| Formula | System | Theory | Remark | lg of the uptake rate on TiC(100) relative to that on SiO₂, at 150 °C | lg of the uptake rate on TiC(100) relative to that on SiO₂, at 250 °C | lg of the uptake rate on TiC(100) relative to that on SiO₂, at 350 °C |
|---|---|---|---|---|---|---|
| bare TiC(100) vs. a-SiO₂, σ(OH) = 4.1 nm⁻² | initial uptake of HfCl4 with no inhibitor, precursor at 10 Pa | transition-state theory on r2SCAN+rVV10 (no better than guessing on published processes) | this method missed its lab check on sticking probabilities; first steps on ideal surfaces, not a film's selectivity; one patch of a glass that a learned potential made; the slab has a lower form; this approach missed its lab check on selectivity; uptake on TiC(100) may be too high | 0.0 | 0.0 | 0.0 |